First-principles data

When the reaction Al(N(CH3)2)3* → Al(N(CH3)2)2* + N(CH3)2* on Al-terminated θ-CuAl2(001) precovered with 2.2 Me-amd per nm² (1.83 nm² cell, Me-amd: N,N'-dimethylacetamidinate) is calculated with harmonic transition-state theory on r²SCAN+rVV10//rev-vdW-DF2 (remark: the same calculation in rev-vdW-DF2 missed its lab check on clean surfaces' barriers; the layer rearranges into a higher form than its reference, and a lower one may exist; the layer has a lower arrangement that the search missed; may be too fast, as any rise to the separated fragments isn't counted), the log10 of the forward rate constant in s⁻¹ (200 °C) is -1.1, the log10 of the forward rate constant in s⁻¹ (300 °C) is 1.4 and the log10 of the forward rate constant in s⁻¹ (400 °C) is 3.2.
When O substituting for N at the Σ13 (510)[001] symmetric tilt grain boundary in rock-salt TiN (substituting for N 1.0 Å from the boundary plane, one solute atom per 0.91 nm²) is calculated with r2SCAN (remark: not checked against measurements), the segregation energy from a substitutional site in bulk TiN (negative if bound) is -0.40 eV.
We ran r2SCAN on tetragonal (P42/nmc) ZrO2 with Ga on 12.5% of the cation sites and compensating vacancies on 3.12% of the O sites (clamped to the polar phase's (001) plane at -2% biaxial strain, in its own lowest orientation, one quasi-random Zr28Ga4O62 cell) (remark: the same calculation in r2SCAN+rVV10 missed its lab check; the tetragonal cell is distorted, and is tetragonal only on average) and found that its energy relative to the monoclinic film is 6.3 meV per formula unit.
We ran rev-vdW-DF2 on an ordered monolayer of the phosphonic acid C6H6F9O3P (R-PO(OH)2 → RPO3H* + H*, R = 1H,1H,2H,2H-perfluorohexyl, H* on a surface anion) on bare monoclinic HfO2(001) (1.9 molecules per nm², 1 per cell) (remark: this kind of calculation missed its lab check; protons moved, so the layer isn't quite the equation's product; includes a rearrangement of the surface) and found that its monolayer thickness (from the uncoated surface's top atom to the molecules', not counting H) is 5.3 Å.
We ran HSE06 on r²SCAN+rVV10 geometries on AbC BaC-stacked PtSSe on PtS$_{2}$, with PtSSe ordered Se-Pt-S from the bottom (sites lettered from the bottom, anions in capitals, strained to a common lattice) (remark: not checked against measurements) and found that its valence band maximum relative to the vacuum above (at Γ) is -6.860 eV, its share of the valence band maximum on layer 1 from the bottom is 0.00 %, its share of the valence band maximum on layer 2 from the bottom is 100 %, its conduction band minimum relative to the vacuum above (at 0.50 of the way from Γ to M) is -5.206 eV, its share of the conduction band minimum on layer 1 from the bottom is 83 % and its share of the conduction band minimum on layer 2 from the bottom is 17 %.
When the point defect Cr$_{\mathrm{Ga}}$ in 3C-GaP (charge -2, spin 5/2, about Td symmetry, nucleus: Cr with 4 P at 2.40 Å, part of the defect and with the most spin) is calculated with r²SCAN on HSE06 geometries (remark: not checked against measurements), the quadrupole coupling eQVzz/h of ⁵³Cr is 0.00 MHz.
When breakdown of Hf(HBr)(NH$_{2}$)Br$_{3}$ already adsorbed on Hf/N-terminated HfN(100) into Hf(NH$_{2}$)Br$_{3}$* and HBr* is calculated with harmonic transition-state theory on rev-vdW-DF2 (remark: this method missed its lab check on barriers; freeing the products takes more than this barrier; a reactant or product has no intact minimum), the log10 of the forward rate constant in s⁻¹ (200 °C) is 10.4, the log10 of the forward rate constant in s⁻¹ (300 °C) is 10.7 and the log10 of the forward rate constant in s⁻¹ (400 °C) is 10.9.
When the splitting of adsorbed Ir(acac)(CO)$_{2}$ into Ir(CH$_{3}$C(O)CC(CH$_{3}$)O)(CO)$_{2}$* and H* on Ir(111) with a preadsorbed Al density of 11.2 per nm² (1.61 nm² cell, acac: acetylacetonate) is calculated with harmonic transition-state theory on RPBE//rev-vdW-DF2 (remark: the barrier may be far too high, as the path may not begin at the reactant's lowest pose; the surface itself rearranges; the search may have missed a lower arrangement of the layer; the barrier may be too low, as DFT didn't follow the whole path; may be too fast, as any rise to the separated fragments isn't counted), the log10 of the reaction probability per collision from the gas (300 °C) is -4.1.
When vacancy-mediated Ga diffusion in Os in No. 194 (on Os's site, paired with a vacancy of Os) is calculated with optB86b-vdW on r²SCAN geometries (remark: the same calculation in r2SCAN missed its lab check on differences between solutes), the activation energy of diffusion with equilibrium vacancies is 5.73 eV and the activation energy of diffusion at a fixed vacancy concentration is 2.42 eV.
We ran r²SCAN+rVV10 on the reaction O-H* + MgCp2 → O-Mg(C5H5)* + CpH (first ligand exchange) on hydroxylated ZrO$_{2}$($\bar{1}$11) (monoclinic) with 2.3 terminal OH, 2.3 bridging OH and 2.3 H$_{2}$O per square nanometre (1.33 nm² cell) and found that its zero-point correction to the transition-state energy (relative to the separated reactants) is -0.14 eV and its zero-point correction to the reaction energy (from the separated reactants to the separated products) is -0.05 eV.
We ran optB86b-vdW on r²SCAN geometries on vacancy-mediated Au diffusion in PtAl$_{2}$ in No. 225 (on Al's site, paired with a vacancy of Al) (remark: not checked against measurements; an upper bound; activation energies built on it missed their lab check) and found that its migration barrier (in all three dimensions) is 0.84 eV and its top of the highest hop in which the guest moves (above the lowest guest-vacancy pair) is 0.61 eV.
We ran transition-state theory on RPBE with r²SCAN+rVV10's prefactor on isolated Al(ads) at step B (triangular microfacet) of Re(0001) (remark: the same calculation in r2SCAN+rVV10 missed its lab check on barriers) and found that its rate per path of hopping on the terrace (25 °C) is 8.6e+08 s⁻¹, its rate per path of hopping on the terrace (100 °C) is 4.7e+09 s⁻¹, its rate per path of hopping on the terrace (250 °C) is 3.2e+10 s⁻¹ and its rate per path of hopping on the terrace (400 °C) is 9.4e+10 s⁻¹.